compound, system, functional, remark, result
"near-interfacial V_O in an amorphous SiO₂/InGaZnO₄ bilayer, both layers amorphous", 0.3 Å into the amorphous SiO2 from interface 1, HISS, one site in one model; a metastable level in HSE06; the same calculation in HSE06 missed its lab check, thermodynamic transition level ε(+1/0) relative to the valence band maximum of amorphous InGaZnO₄ 3.02 eV
N-decorated O vacancy near the interface of amorphous Al₂O₃ on amorphous InGaZnO₄, 2.0 Å into the amorphous Al2O3 from interface 2, r²SCAN, one site in one model; the glass itself may hold the carrier; its depth differs with its charge; the same calculation in HSE06 missed its lab check, thermodynamic transition level ε(+2/+1) relative to the valence band maximum of amorphous InGaZnO₄ 0.44 eV; thermodynamic transition level ε(+1/0) relative to the valence band maximum of amorphous InGaZnO₄ 0.92 eV